Computed values

## Si adatom on Mo(110)
transition-state theory on PBEsol with r²SCAN+rVV10's prefactor results
remark: the same calculation in r2SCAN+rVV10 missed its lab check on barriers
site-to-site jump frequency per path along the easiest direction at 25 °C: 1.5 s⁻¹
site-to-site jump frequency per path along the easiest direction at 100 °C: 490 s⁻¹
site-to-site jump frequency per path along the easiest direction at 250 °C: 360000 s⁻¹
site-to-site jump frequency per path along the easiest direction at 400 °C: 1.4e+07 s⁻¹

## RuH(PF3)* dissociation into RuH* and PF3* on Ru(0001)
harmonic transition-state theory on optB88-vdW//rev-vdW-DF2 results
remark: the same calculation in rev-vdW-DF2 missed its lab check on barriers; a bond is so stretched that an adsorbate may be little more than its pieces; a ligand is bound by another atom than usual; the barrier may be far too high, as the path may not begin at the reactant's lowest pose; the path may not begin at the reactant's pose; the saddle is mainly another motion than the bond's breaking
log₁₀ of the forward rate constant kf (s⁻¹) at 200 °C: 7.3
log₁₀ of the forward rate constant kf (s⁻¹) at 300 °C: 8.1
log₁₀ of the forward rate constant kf (s⁻¹) at 400 °C: 8.8

## intermediate species in In–O bond rupture through attack of HF2⁻ on In(OH)F(H2O)-OIn(OH)2(H2O) (a molecular model of In2O3) in aqueous medium, 3 further explicit waters, etchant at 1 mol/L, a path on which the metal first binds the new group; at this point: with the bond whole and a new group other than water on the metal
B3LYP-D4/C-PCM results
length of the In–O bond to the leaving group: 2.195 Å

## Zr3Cu2Zn in Fd-3m, r2SCAN structure
r²SCAN with spin–orbit coupling + Boltzmann transport with a constant mean free path results
remark: the same calculation in r2SCAN missed its lab check
apparent carrier density 1/(e·abs(⟨RH⟩)) at 295 K: 3.73 ×10²² cm⁻³
μH/λ at 295 K (mean free path λ in nm): 0.896 cm² V⁻¹ s⁻¹

## electron-impact cracking of FeCl(CO) gas to FeCl⁺ + CO + 2e⁻
r²SCAN-D4//ωB97X-D3(BJ) results
remark: not checked against measurements
thermodynamic threshold energy at 0 K: 10.10 eV

## Si(100)-(2×1), with one H on each dimer atom, reaction Si-H* + InMe3 → Si-InMe2* + CH4 (ligand exchange on a hydrogen-ended surface), 1.18 nm² cell
transition-state theory on rev-vdW-DF2//r²SCAN+rVV10 results
remark: not checked against measurements
decadic logarithm of the rate per available site in 1/s, from the gas phase over the barrier, at 1 Torr and 100 °C: -8.2
decadic logarithm of the rate per available site in 1/s, from the gas phase over the barrier, at 1 Torr and 200 °C: -6.4
decadic logarithm of the rate per available site in 1/s, from the gas phase over the barrier, at 1 Torr and 300 °C: -5.3
decadic logarithm of the rate per available site in 1/s, from the gas phase over the barrier, at 1 Torr and 400 °C: -4.4
log10 of the rate constant in s⁻¹ from the adsorbed state at 100 °C: -1.0
log10 of the rate constant in s⁻¹ from the adsorbed state at 200 °C: 1.8

## transition state of the gas-phase protolysis Si(CH3)3(N(CH3)2) + CH3OH → Si(CH3)3(OCH3) + HN(CH3)2, along the singlet reaction coordinate
ωB97X-D3(BJ) results
d(Si–N) of the breaking bond: 1.89 Å
Mayer bond order of the scissile silicon–nitrogen bond: 0.77
d(H–O) of the breaking bond: 1.33 Å
Mayer bond order of the scissile hydrogen–oxygen bond: 0.37
r_Si–O (forming bond): 2.25 Å
Mayer's bond order for the nascent silicon-oxygen bond: 0.39

## cubic indium phosphide in #216, Se_P at the (111) CTB, rotational twin, defect charge q = +1
r²SCAN (VASP) results
Bader charge of Se at the site nearest the fault plane: -0.8 e
closest selenium–indium contact at the position nearest the plane of the fault: 2.740 Å
off-center displacement of Se at the site closest to the fault plane: 0.00 Å
net atomic charge of Se from Bader analysis, far from the fault: -0.8 e
shortest nearest-neighbour distance d(Se–In) at a site remote from the fault: 2.740 Å
Se off-site displacement (far from the fault plane): 0.00 Å